MgNb₂C (space group Cm) / HSE03 / theoretical energy gap: 0.00 eV
GaSn₂Sb (space group I4̄2d) / PBEsol / average volume per atom: 31.9 Å³/atom
Pb₆SSe₂Te₃ (space group P3m1), P_Se (site 2 of 2), 1 in 8 / SOGGA (remark: doubtful: it includes the strain energy of another functional's geometry) / substitution energy: 1.50 eV
InCuFe2Se4 (space group I-42m), Hg substituting for In, 1 in 4 / PBE0 (remark: doubtful) / total magnetization of the cell: 0.000 μ_B / max. atomic spin moment ms: 3.504 μ_B
IrNi₅(100) slab (space group C2/m), 15.0 Å film / r2SCAN / magnetic moment per atom: 0.82 μB per atom
Ba₃Sr₂In₄ (space group P3̄m1), Hf_Sr, 1 in 8 / r2SCAN / lattice constant a: 5.881 Å / c: 11.15 Å / average distance from the impurity site to the 14 nearest atoms: 3.665 Å / relative change in mean atomic volume: -2.497 %
ZrNiGe(001) slab (space group Pnma), 7.3 Å film / HISS / near-Fermi-level density of states (DOS, window half-width ≈ 0.2 eV): 0.441 states/eV per atom
CsRbAu₂S₄ (space group P4/m) / PET-MAD-S 1.6 (machine-learned potential) / average volume per atom: 28.2 Å³/atom